| formula | space group | system | theory | remark | result |
|---|---|---|---|---|---|
| Pb2TiSnO6 | #99 | uniaxially strained by +2% along [110], zero transverse strain | DFT (LDA) | doubtful: it relaxed to a cell whose proportions differ from the given one's by over 8% | energy relative to the unstrained cell 4.408 meV/atom; uniaxial stress, positive in tension 5.419 GPa |
| ordered Si0.5Ge0.2Sn0.3 | #8 | ε_biax = +2% in the (001) plane | DFT (LDA) | - | energy relative to the unstrained cell 7.489 meV/atom; mean in-plane stress, positive in tension 2.535 GPa |
| CdI2-type hafnium(IV) selenide | - | applied [11-20]–[0001] shear of +2.25% | PET-MAD-S 1.6+D3(BJ) (machine-learned potential) | - | energy relative to the unstrained cell 0.399 meV/atom; shear stress 0.186 GPa |
| InAl3P2As2 | #160 | (0001) in-plane biaxial strain of -2.25%, no out-of-plane cell relaxation | GFN1-xTB (tight binding) | - | energy relative to the unstrained cell 12.00 meV/atom; mean in-plane stress, positive in tension -3.977 GPa |
| CuAu-ordered Ga0.5Al0.5N | #115 | uniaxially strained by +3% along [001], zero transverse strain | PET-MAD-S 1.6+D3(BJ) (machine-learned potential) | - | energy relative to the unstrained cell 9.081 meV/atom; uniaxial stress, positive in tension 8.797 GPa |
| titanium(IV) oxide-II | - | ε_biax = +2.4% in the (010) plane | GFN1-xTB (tight binding) | - | energy relative to the unstrained cell 8.921 meV/atom; mean in-plane stress, positive in tension 6.301 GPa |
| stannite copper cadmium germanium selenide | - | ε_biax = -1.2% in the (001) plane | DFT-r2SCAN | - | energy relative to the unstrained cell 1.638 meV/atom; mean in-plane stress, positive in tension -0.900 GPa |
| Cu3Sn | #194 | uniaxial [1-100] strain of +1.5% | DFT-r2SCAN | doubtful: the k-mesh, or the interpolation on it, may be too coarse | energy relative to the unstrained cell 0.481 meV/atom |
| tetrachlorotitanium (TiCl4) | #13 | ε_biax = -1.6% in the (001) plane | rev-vdW-DF2 | - | energy relative to the unstrained cell 1.142 meV/atom; mean in-plane stress, positive in tension -0.459 GPa |
| alpha-WSnO4 | - | ε_biax = +2% in the (100) plane | DFT-PBEsol | - | energy relative to the unstrained cell 5.252 meV/atom; mean in-plane stress, positive in tension 3.309 GPa |
| CsLaNb2O7 | P4/mmm | +2.25% uniaxial strain along [001] | MACE-MPA-0 (machine-learned potential) | - | energy relative to the unstrained cell 1.625 meV/atom; uniaxial stress, positive in tension 1.337 GPa |
| ordered Sn0.4Si0.6 | #8 | ε_biax = -2% in the (001) plane | PET-OMat-S (machine-learned potential) | - | energy relative to the unstrained cell 6.689 meV/atom; mean in-plane stress, positive in tension -2.111 GPa |
| ordered Mg0.25Zn0.75O | #8 | ε_biax = -2.4% in the (100) plane | DFT-PBE | doubtful: it includes the strain energy of another functional's geometry | energy relative to the unstrained cell 21.16 meV/atom |
| ordered AlP0.4As0.6 | #119 | uniaxially strained by +2% along [100], zero transverse strain | MACE-MPA-0 (machine-learned potential) | - | energy relative to the unstrained cell 4.100 meV/atom; uniaxial stress, positive in tension 2.914 GPa |
| ordered Ge1.5Si1.5N4 | #6 | ε_biax = +1.5% in the (100) plane | PET-OMat-S (machine-learned potential) | - | energy relative to the unstrained cell 6.020 meV/atom; mean in-plane stress, positive in tension 5.464 GPa |
| RuCuAl | #216 | ε_biax = +3% in the (111) plane | DFT-PBE | - | energy relative to the unstrained cell 6.334 meV/atom; mean in-plane stress, positive in tension 2.159 GPa |
| ordered Ge0.5Sn2.5N4 | #216 | uniaxial [001] strain of -3% | SCAN | - | energy relative to the unstrained cell 8.167 meV/atom; uniaxial stress, positive in tension -6.563 GPa |
| ScInAlN3 | #107 | ε_biax = +1.5% in the (001) plane | DFT (LDA) | - | energy relative to the unstrained cell 5.139 meV/atom; mean in-plane stress, positive in tension 5.104 GPa |
| 2H-carborundum | - | applied [0001]–[1-100] shear of +2.25% | GFN1-xTB (tight binding) | - | energy relative to the unstrained cell 1.919 meV/atom; shear stress 2.415 GPa |
| HfZrTi2O8 | #89 | uniaxially strained by -4.5% along [110], zero transverse strain | DFT-r2SCAN | - | energy relative to the unstrained cell 24.42 meV/atom; uniaxial stress, positive in tension -16.77 GPa |
| BaPbZr2O6 | #25 | ε_biax = +1% in the (001) plane | LAK | - | energy relative to the unstrained cell 2.220 meV/atom; mean in-plane stress, positive in tension 2.559 GPa |
| ordered Ga0.5Al0.5As | #8 | uniaxial [100] strain of +0.75% | GFN1-xTB (tight binding) | - | energy relative to the unstrained cell 0.360 meV/atom; uniaxial stress, positive in tension 0.683 GPa |
| anti-CdI2-type ditantalum carbide | - | ε_biax = +1% in the (0001) plane | SevenNet-0 (machine-learned potential) | - | energy relative to the unstrained cell 2.879 meV/atom; mean in-plane stress, positive in tension 3.237 GPa |
| Ba2MnReSb4 | #119 | uniaxial [110] strain of +0.75% | SevenNet-0 (machine-learned potential) | - | energy relative to the unstrained cell 0.281 meV/atom; uniaxial stress, positive in tension 0.406 GPa |